Calculated properties

Q: What does r2SCAN meta-GGA give for anti-La2O3-type trimagnesium dinitride?
A: The 50th-percentile optical transition energy is 7.241 eV.

Q: What does r2SCAN+rVV10 give for Ta2MnPd9 (No. 139) (under uniaxial strain of +1.2% in the [100] direction) (remark: not the ground state)?
A: The D(E) averaged from about 0.4 eV below to about 0.4 eV above EF is 0.494 states/eV per atom, the spin polarisation near the Fermi level is 6.80 % and the largest on-site spin moment is 4.428 μ_B.

Task: estimate the r2SCAN meta-GGA result for CuTiNS (No. 166) (P = 4 GPa).
Answer: D(E) averaged from about 0.2 eV below to about 0.2 eV above EF 0.110 states/eV per atom

Task: estimate the GGA-PBEsol result for Ba3Sr5Mg (Imm2) (+1.5% biaxial strain in the (010) plane, other dimensions held).
Answer: D(E) averaged from about 0.2 eV below to about 0.2 eV above EF 1.105 states/eV per atom, strain energy Es 1.741 meV atom⁻¹ and average in-plane stress (tensile positive) 0.388 GPa

Task: estimate the PET-OMAD-S (machine-learned potential) result for Cu2In2Se2TeS (No. 1) (remark: without LO-TO splitting).
Answer: highest optical phonon frequency at Γ 288 1/cm

Task: estimate the HSE06 hybrid DFT result for Ba3Be3As2PH3 (R3) (+2.4% biaxial strain in the (10-10) plane).
Answer: volume per atom 18.6 Å³ per atom

Q: What does r2SCAN meta-GGA give for ordered Cd0.8Mg0.2S (No. 119)?
A: The volume per atom is 24.8 Å³ per atom.

Task: estimate the r2SCAN meta-GGA result for Rb2SnH5F (No. 107) (under uniaxial strain of +1.5% in the [100] direction).
Answer: computed smallest direct gap 2.652 eV